formula, space group, system, experimental value, theory, remark, result
PtGaSi, P4/nmm, -, -, DFT-PBEsol, -, DOS near EF (about ±0.4 eV) 0.318 states/eV per atom
B19 MoRh(100), Pmma, slab thickness = 13.1 Å, -, DFT (r2SCAN), -, work function φ 4.65 eV
BeCN2(110), I-42d, slab thickness = 13.6 Å, -, r2SCAN+D4, -, theoretical minimum direct band gap 4.824 eV
CaPdPtGe2, I-4m2, "substitutional Co impurity at the Pd site (Co(Pd)), site fraction 1/5", -, DFT-PBEsol, -, DOS near EF (about ±0.4 eV) 0.540 states/eV per atom; near-EF spin polarization -2.68 %; total magnetization of the cell 0.640 μ_B; maximum spin magnetic moment on a single atom 0.599 μ_B
BaMgPdAl, R3m, "(11-20) surface, 4.5 Å film", -, hybrid DFT (HSE06), -, DOS near EF (about ±0.2 eV) 0.859 states/eV per atom
ScInZnSe3(001), P21/m, slab thickness = 9.7 Å, -, hybrid DFT (HSE06), -, ionization potential (IP) 5.46 eV
Hf2Co4Ga3(010), C2/m, slab thickness = 6.4 Å, -, DFT-PBEsol, -, DOS near EF (about ±0.2 eV) 0.837 states/eV per atom; near-EF spin polarization -2.57 %
alpha-quartz GeO2, P3121, -, "band gap 6.6 eV (hexagonal, quartz type)", r2SCAN+SOC, -, theoretical width of the largest electronic gap close to EF 4.165 eV; theoretical gap between the highest occupied and lowest unoccupied levels 4.165 eV
Sr2Bi3, Pnna, -, -, PET-MAD-S 1.6 (machine-learned potential), -, E_form -0.86 eV per atom
Li2MnF5, P-1, "substitutional Cl impurity at the F site (Cl(F)) (next to 2 Li and 2 Mn), site fraction 1/20", -, hybrid DFT (HSE06), -, cell length a 10.21 Å; unit cell dimension b 4.946 Å; lattice parameter c 7.882 Å; ⟨d⟩ from the doped site to its 4 NNs 2.470 Å; ΔV_atom/V_atom 7.207 %
Sc2BiSbO8, Immm, -, -, DFT-PBEsol, -, electron effective mass m* 0.28 m0
InGa2B2P5, R3m, "Te substituting for P (site 5 of 5), 1 in 15", -, DFT (r2SCAN), -, substitutional energy 2.16 eV
beta-cobalt pyroarsenate(110), -, slab thickness = 9.9 Å, -, r2SCAN+rVV10, -, specific surface energy 0.62 J/m2
Au5Cu3Sn8, P3m1, "neutral N at an interstitial site (N(i)), supercell of 48 atoms", -, rev-vdW-DF2, -, DOS near EF (about ±0.4 eV) 0.358 states/eV per atom
Ca3Ni7Si2, R-3m, -, -, DFT-PBEsol, -, lowest zone-centre optic mode frequency (negative when imaginary) 118.6 cm⁻¹
Sc4CNO2, I4/mmm, -, -, DFT-PBEsol, -, lowest zone-centre optic mode frequency (negative when imaginary) 259.8 cm⁻¹
zircon-type hafnium silicate, -, -, HfSiO4 (amorphous): band gap 6.0 eV, OFR2, -, theoretical bandgap energy 5.50 eV
V3AgS6, R-3, "(11-20) surface, 5.5 Å film", -, DFT-PBEsol, "doubtful: the cells may differ in a second way, such as a distortion that only some of them made, so their differences needn't come from the stated change", DOS near EF (about ±0.2 eV) 0.519 states/eV per atom
Mg4Ti2SiGeN8, Pm, -, -, PET-OMat-S+D3(BJ) (machine-learned potential), -, transverse sound velocity vt of the polycrystalline aggregate 4.438 km s⁻¹; Debye temperature (elastic) 649.5 K
Cd3ZnSe2Te2, Amm2, -, -, DD-r2SCANH, -, theoretical width of the largest electronic gap close to EF 1.614 eV; theoretical gap between the highest occupied and lowest unoccupied levels 1.614 eV
TiRuSi, Pnma, "Ge substituting for Si, 1 in 8", -, DFT (r2SCAN), -, DOS near EF (about ±0.4 eV) 0.443 states/eV per atom
Sc4Li2Al3Ga, Amm2, -, -, r2SCAN+rVV10, -, cell volume per atom 19.9 Å³/atom
Sc6Sb2P, P-62m, -, -, vdW-DF-cx, -, DOS near EF (about ±0.4 eV) 1.205 states/eV per atom; G_Hill 56.08 GPa; polycrystalline Young's modulus (Hill) 138.6 GPa; C11 159.4 GPa; C12 51.73 GPa; C13 55.45 GPa
lanthanum lutetium oxide (LaLuO3), P3m1, "(11-20) face, slab thickness = 3.7 Å", -, DFT-PBEsol, -, ionization potential (IP) 4.54 eV
silver antimony sulfide (AgSbS2), P2/c, "(001) face, slab thickness = 5.4 Å", -, DFT (r2SCAN), -, specific surface energy 0.20 J/m2
Mg2Zn3Al2, C2/m, -, -, hybrid DFT (HSE06), -, DOS near EF (about ±0.2 eV) 0.266 states/eV per atom
BaZn2GeSi, I4mm, "neutral antisite Si on the Zn sublattice (Si(Zn)), 25-atom host supercell, chemical potentials taken from the elemental phases", -, TM, doubtful: it includes the strain energy of another functional's geometry, formation energy 0.80 eV
magnesium pyrovanadate (Mg2V2O7), C2/m, "substitutional P impurity at the O site (P(O)) (4-fold site), site fraction 1/21", -, MS1, -, total magnetization of the cell 0.999 μ_B; maximum spin magnetic moment on a single atom 0.338 μ_B
CdSn3Te4, P4/mmm, "(110) surface, 12.4 Å film", "CdSn3Te4 (rock salt, Fm-3m): optical gap 0.8 eV (film, 298 K, direct, approximate, optical transmission)", hybrid DFT (HSE06), doubtful, theoretical bandgap energy 0.29 eV
Fr2Ni3Te4, Fmmm, -, -, PET-MAD-S 1.6 (machine-learned potential), -, G_Hill 6.95 GPa; polycrystalline Young's modulus (Hill) 18.42 GPa; Hill-averaged Poisson ratio 0.324; longitudinal sound speed in the polycrystalline material 2.080 km s⁻¹; transverse sound velocity vt of the polycrystalline aggregate 1.060 km s⁻¹; Debye temperature (elastic) 109.4 K
Y8C3NS4, R-3m, "neutral C vacancy defect (Vac(C)), supercell of 32 atoms", -, DFT-PBEsol, -, DOS near EF (about ±0.4 eV) 0.248 states/eV per atom
Mg2Cd3Te5(100), I-4m2, slab thickness = 9.2 Å, -, PBEsol+D3(BJ), -, ionization potential (IP) 5.48 eV